Calculated properties

LuB12 (Fm-3m) (r2SCAN structure) was studied in LAK + Boltzmann transport with a constant mean free path (remark: the same calculation in r2SCAN missed its lab check), where its apparent carrier density from the size of the mean Hall coefficient at 295 K equals 1.34 ×10²² cm⁻³ and its Hall mobility at 295 K per nm of mean free path equals 2.53 cm²/(V s).

AgHf2 (I4/mmm) (r2SCAN structure) was studied in r2SCAN + Boltzmann transport with a constant mean free path (remark: this method missed its lab check), where its apparent carrier density from the size of the mean Hall coefficient at 295 K equals 1.35 ×10²² cm⁻³ and its Hall mobility at 295 K per nm of mean free path equals 2.22 cm²/(V s).

Within r2SCAN + spin-orbit coupling + Boltzmann transport with a constant mean free path, Bi2Ni (C2/m) (r2SCAN structure, axes b < c < a) (remark: the same calculation in r2SCAN missed its lab check; the mean Hall coefficient's sign depends on the scattering that is assumed) is found to have an apparent carrier density from the size of the mean Hall coefficient at 295 K of 1.60 ×10²² cm⁻³ and a Hall mobility at 295 K per nm of mean free path of 1.78 cm²/(V s).

Within PBEsol + Boltzmann transport with a constant mean free path, Chevrel-phase Mo6YS8 (r2SCAN structure) (remark: the same calculation in r2SCAN missed its lab check; so anisotropic that a polycrystal's value can lie far from the mean) is found to have an apparent carrier density from the size of the mean Hall coefficient at 295 K of 0.337 ×10²² cm⁻³ and a Hall mobility at 295 K per nm of mean free path of 3.91 cm²/(V s).

CsK2 (P63/mmc) (r2SCAN structure) was studied in HSE06 + Boltzmann transport with a constant mean free path (remark: the same calculation in r2SCAN missed its lab check), where its apparent carrier density from the size of the mean Hall coefficient at 295 K equals 1.36 ×10²² cm⁻³ and its Hall mobility at 295 K per nm of mean free path equals 1.23 cm²/(V s).

Within r2SCAN + spin-orbit coupling + Boltzmann transport with a constant mean free path, Pd2Y3 (R-3) (r2SCAN structure) (remark: the same calculation in r2SCAN missed its lab check; a lower, magnetic state may exist) is found to have an apparent carrier density from the size of the mean Hall coefficient at 295 K of 40.6 ×10²² cm⁻³ and a Hall mobility at 295 K per nm of mean free path of 0.0542 cm²/(V s).

Bi2Pt3Se2 (I2_13) (r2SCAN structure) was studied in HSE06 + Boltzmann transport with a constant mean free path (remark: the same calculation in r2SCAN missed its lab check), where its apparent carrier density from the size of the mean Hall coefficient at 295 K equals 2.85 ×10²² cm⁻³ and its Hall mobility at 295 K per nm of mean free path equals 0.673 cm²/(V s).

Y5S7 (C2/m) (r2SCAN structure, axes b < c < a) was studied in HSE06 + Boltzmann transport with a constant mean free path (remark: the same calculation in r2SCAN missed its lab check; so anisotropic that a polycrystal's value can lie far from the mean), where its apparent carrier density from the size of the mean Hall coefficient at 295 K equals 1.25 ×10²² cm⁻³ and its Hall mobility at 295 K per nm of mean free path equals 0.779 cm²/(V s).